LDA predicts that nitrogen on the oxygen site (site 5 of 6) in MgZnO$_2$ (space group Cm, #8) (N doping level: 5.56%) has a total spin magnetic moment of the cell of 1 Bohr magnetons and a maximum local spin moment of 0.715 Bohr magnetons.
vdW-DF-C09 predicts that yttrium on the strontium site in cubic SrF$_2$ (site fraction 1/8) (remark: doubtful) has a total spin magnetic moment of the cell of 0.111 Bohr magnetons and a maximum local spin moment of 0.006 Bohr magnetons.